{"compound": "Sr3OS2", "space_group": "P-3m1", "method": "MS2", "mean electron mass [electron masses]": 0.45}
{"compound": "monoclinic PbS₂SeTeZn₃", "space_group": "Pm, monoclinic", "method": "PBEsol", "mean electron mass [electron masses]": 0.32}
{"compound": "cubic barium yttrium oxide", "space_group": "Fd3̄m, cubic", "method": "r2SCAN", "mean electron mass [electron masses]": 0.47}
{"compound": "monoclinic Hg₃Mg₂Se₃SnTe₃", "space_group": "Cm, monoclinic", "method": "HISS", "mean electron mass [electron masses]": 0.13}